With DD-PBE0 on HSE06 geometries, we obtain for the vacancy–O complex (V_N–O_N) in zinc-blende BN (charge +1, spin 1/2, about Cs symmetry, nucleus: B with 2 N at 1.56 Å and 1 B at 1.93 Å, with the most spin) (remark: this charge is never the stable one) an isotropic ¹¹B hyperfine coupling constant of 23.7 MHz, a b(¹¹B) (A∥ = a + 2b) of 29.1 MHz, a boron-11 quadrupole coupling constant (QCC) of 1.56 MHz and a spin-up minus spin-down electron count in the atom's Voronoi cell of 0.341 electrons.